DFT-r2SCAN gives monoclinic AlGaO3 in C2/m a density of 4.89 g/cm³, an energy above competing phases of 2 meV/atom and a cohesive energy of 5.69 eV/atom. r2SCAN+rVV10 predicts that CsYbS2 in P63/mmc has a largest atomic moment of 0.77 μB, a magnetisation of 0.00 T, a size of the spin polarisation at Fermi level of 0.00 % and a lead of parallel spins over the best other order of -7 meV per magnetic atom.